DFT results

compound  space group  case  method  lowest optical phonon at the zone centre (negative if imaginary) [cm⁻¹]
rhombohedral Pb4Ge3Sn  R3m  -  r2SCAN  18.42
trigonal CdSnTeO6  P312  lattice parameters set to CdGeTeO6 values  BEEF-vdW  99.74